LAK on r2SCAN geometries gives an In atom (with a share of the trapped electrons; neighbours O at 2.01, 2.19 and 2.31 Å; nearest metal In at 2.72 Å; 2.7 Å from the defect) at interstitial H (charge -1; as a hydroxyl; nearest metals Zn at 2.6 Å, Zn at 2.6 Å, In at 2.7 Å, Ga at 2.8 Å and Ga at 3.1 Å) in InGaZnO4 (amorphous, low density, 4.75 g/cm³) (remark: such values missed their lab check, which had only other elements; a learned potential made the glass; metals trap two of the electrons, and in HSE06 such forms are almost never as stable as charge +1) a C_Q (e²qQ/h) of ¹¹⁵In of -487 MHz and an EFG tensor asymmetry of 0.46.